{"formula": "chalcopyrite-type CuPN2", "xc": "first-order quasi-harmonic phonons in HSE06 (with r²SCAN's k-mesh correction)", "maximum linear thermal expansion coefficient over all directions at room temperature (HSE06) [ppm/°C]": 13.0}